{"compound": "InB2P3", "space_group": "Cmcm, #63", "method": "r2SCAN meta-GGA", "remark": "doubtful", "electronic DOS in a window of about ±0.4 eV centered on the Fermi energy [states/eV per atom]": 0.251}
{"compound": "VSi5C6", "space_group": "P-4m2, #115", "system": "+0.75% uniaxial deformation along [001]", "method": "r2SCAN meta-GGA", "electronic DOS in a window of about ±0.4 eV centered on the Fermi energy [states/eV per atom]": 0.196}
{"compound": "HfZr2TiO8", "space_group": "P-4m2, #115", "method": "DFT (PBE)", "calculated energy gap [eV]": 2.29}
{"compound": "WZ gallium arsenide", "system": "-0.75% uniaxial deformation along [11-20]", "method": "PET-MAD-S 1.6 (machine-learned potential)", "strain energy [meV per atom]": 0.428, "uniaxial stress (tension positive) [GPa]": -0.811}
{"compound": "tetragonal strontium titanate", "space_group": "I4/mcm, #140", "system": "+2% uniaxial deformation along [001]", "method": "rigid-ion Morse (force field)", "remark": "doubtful: the result may have an error that comes from the set-up or the analysis", "min. optical phonon freq. at Γ (imag. as negative) [cm-1]": 164.2}
{"compound": "ZrMoS4", "system": "sheet, +0.5% biaxial strain in its plane", "method": "DFT (PBE)", "E_vac − E_VBM [eV]": 6.20}
{"compound": "WMoSe3Te", "system": "freestanding sheet", "method": "DFT (PBE)", "effective mass of electrons [mₑ]": 0.49}
{"compound": "VTiCN", "space_group": "R3m", "system": "-1% uniaxial strain along [1-100]", "method": "RPBE", "electronic DOS in a window of about ±0.2 eV centered on the Fermi energy [states/eV per atom]": 0.405, "⟨vF⟩ [10⁵ m/s]": 4.399}